DFT results

Interstitial K in zinc-blende BP (F-43m) was studied in r2SCAN meta-GGA (remark: this charge state isn't settled), where its nearest-neighbour K–B distance, charge state 0 equals 2.32 angstrom.